Task: estimate the rev-vdW-DF2//r2SCAN+rVV10 result for the reaction toluidine → C7H8N* + H* (by N-H scission; toluidine = p-toluidine) on clean (110) facet of W (simulation cell cross-section 1.13 nm²) (remark: r2SCAN+rVV10 missed its lab check on barriers).
Answer: ΔE‡ (from the adsorbed state) 0.87 eV and transition-state energy relative to the separated reactants -2.43 eV

Q: What does r2SCAN ΔSCF on r2SCAN+rVV10 geometries give for a surface Co atom (bonded to 9 Co, and to Cl and Mo of the adsorbate; 0.1 Å above the adsorbate-free surface's top heavy atom) beside reacted MoO2Cl2 (split into ClMoO2 (on Co) and Cl (on Co)) on uncovered (0001) face of cobalt (θ = 1.19 nm⁻²) (remark: its lab check passed, but had no case like this; other products may be lower; about the mean of a spin-split line)?
A: The Co 2p3/2 CLS relative to the substrate component is -0.13 eV, the initial-state Co 2p3/2 chemical shift referenced to the substrate signal is -0.15 eV and the final-state (screening) contribution to the Co 2p3/2 binding energy shift from the substrate line is 0.02 eV.

Q: What does ωB97M-V//ωB97X-D3(BJ) give for the gas-phase dissociative electron attachment e⁻ + InMeEt → InMe + C2H5⁻ (remark: not checked against measurements)?
A: The 0 K thermochemical limit for the reaction is 1.13 eV.

Q: What does ωB97M-V//PBE0-D3(BJ) give for the gas-phase reaction Ga(Me-amd) + H2O → Ga(OH) + HMe-amd (Me-amd: N,N'-dimethylacetamidinato) (remark: not checked against measurements)?
A: The ΔrH(298 K) is -11.7 kJ/mol, the Gibbs free energy of reaction at 298 K and 1 bar is -14 kJ/mol, the Gibbs free energy of reaction at 500 K and 1 bar is -17 kJ/mol and the Gibbs free energy of reaction at 700 K and 1 bar is -20 kJ/mol.

Q: What does binary-encounter-Bethe (BEB) theory on Hartree-Fock orbitals with an ωB97M-V threshold give for gaseous PH (name: phosphorus monohydride) (remark: not checked against measurements)?
A: The k$_{ion}$ (Maxwellian electrons, k$_{BT}$ = 2 eV) is 2.1e-16 m³/s, the k$_{ion}$ (Maxwellian electrons, k$_{BT}$ = 3 eV) is 1.5e-15 m³/s, the k$_{ion}$ (Maxwellian electrons, k$_{BT}$ = 5 eV) is 8.7e-15 m³/s and the k$_{ion}$ (Maxwellian electrons, k$_{BT}$ = 10 eV) is 3.9e-14 m³/s.

Task: estimate the PBEsol + Boltzmann transport with a constant relaxation time result for the lanthanum palladium antimonide LaPdSb [#194] (relaxed using the r2SCAN functional) (remark: the same calculation in r2SCAN missed its lab check on Hall coefficients for a constant mean free path; without dispersion, so weakly bound layers or chains may lie too far apart; so anisotropic that a polycrystal's value can lie far from the mean).
Answer: ordinary low-field Hall coefficient R$_H$ for B ∥ a at 295 K (negative for electrons) 121 ×10⁻¹⁰ m³/C, low-field ordinary Hall coefficient R$_H$ at 295 K for B ∥ c 146 ×10⁻¹⁰ m³/C and ordinary ⟨R$_H$⟩ (295 K, B → 0, orientation average) 129 ×10⁻¹⁰ m³/C

Q: What does r2SCAN with semicore states give for an O atom (bonded to 2 In and 2 Zn at 1.92 to 2.30 Å) in amorphous In-Ga-Zn oxide (In:Ga:Zn = 1:1:2) (defect-free, quenched sample 6) (remark: such values missed their lab check; a learned potential made the glass)?
A: The nuclear quadrupole coupling constant C_Q of ¹⁷O is -2.26 MHz.

Q: What does PBE0-D3(BJ) give for the gas-phase reaction AlH2(NCO) → AlH2 + NCO (remark: not checked against measurements)?
A: The bond strength as the dissociation enthalpy at T = 298 K is 505.7 kJ/mol and the entropy of reaction, ΔS$_{rxn}$ (T = 298 K, P = 1 bar) is 152 J/(mol K).

Task: estimate the r²SCAN result for Rh [Fm-3m] (under a constant hydrostatic pressure of 8 GPa, in tension along [100], other stresses relaxed, stress and strain counted from the hydrostatic state) (remark: not checked against measurements; run without spin, though a magnetic state lies lower at the highest stress; in r2SCAN an instability sets in before the peak).
Answer: ideal tensile strength (ITS, first local maximum in true stress) 42.7 GPa and engineering strain corresponding to the ideal tensile strength 32.5 %

Q: What does scalar-relativistic PBE0 give for an isolated pair of neutral As and I atoms (lowest electronic state found, relative to the separate atoms) (remark: not checked against measurements)?
A: The interatomic potential at 0.7 Å is 855.0 eV, the interatomic potential at 0.8 Å is 520.7 eV, the interatomic potential at 0.9 Å is 320.6 eV, the interatomic potential at 1 Å is 203.5 eV, the interatomic potential at 1.1 Å is 133.4 eV and the interatomic potential at 1.2 Å is 89.21 eV.

Task: estimate the RPBE//rev-vdW-DF2 result for the decomposition of surface-bound C$_2$H$_4$ to surface-bound CH$_2$CH and H on Mo(110) with 8.0 coadsorbed O atoms per nm² (cell cross-section 1.12 nm^2) (remark: the layer rearranges into a higher form than its reference, and a lower one may exist).
Answer: activation energy from the adsorbed reactant 0.78 eV, transition-state energy relative to the separately adsorbed products 0.59 eV and TS energy shift, covered minus clean surface, gas-referenced 0.94 eV

Task: estimate the HSE06 (relaxed in HSE06) result for O-site F in amorphous In-Zn mixed oxide ([In]:[Zn] = 1:2) (site: O, original bond lengths: O–Zn 1.95 and 1.98 Å, O–In 2.17 and 2.28 Å) (remark: a learned potential made the glass; not checked against measurements; one site in one model).
Answer: O vacancy filling energy relative to ½F$_2$ (q = 0 empty, q = +1 filled, E$_F$ at the CBM, negative if exothermic) -4.78 eV and O vacancy filling energy relative to ½F$_2$ (q = +2 empty, q = +1 filled, E$_F$ at the CBM, negative if exothermic) -2.88 eV